the gas-phase ligand exchange TaBr5 + SiCl4 → TaBr4Cl + SiBrCl3 by PW6B95-D3(BJ)//ωB97X-D3(BJ) (remark: not checked against measurements) -> Δ_rH(298 K) 5.1 kJ/mol
gas-phase reaction SbH3 + H2O → SbH2(OH) + H2 by r2SCAN-D4//PBE0-D3(BJ) (remark: not checked against measurements) -> ΔH_rxn at 298 K 13.0 kJ/mol
gas-phase reaction Hf(NMe2)3(NEtMe) → Hf(NHMe)(NMe2)3 + C2H4 by PBE0-D3(BJ) (remark: not checked against measurements) -> ΔH_rxn at 298 K 99.2 kJ/mol, reaction entropy at 298 K and 1 bar 179 J/(mol K)
gas-phase reaction between NbF₅ and CH₃ yielding NbF₄ and CH₃F by abstraction by ωB97M-V//ωB97X-D3(BJ) (remark: this method missed its lab check on transition metals' reaction enthalpies) -> Δ_rH(298 K) 41.5 kJ/mol, Δ_rG(100 °C, 1 bar) 33.9 kJ/mol, Δ_rG(200 °C, 1 bar) 32.2 kJ/mol, Δ_rG(300 °C, 1 bar) 30.8 kJ/mol, Δ_rG(400 °C, 1 bar) 29.6 kJ/mol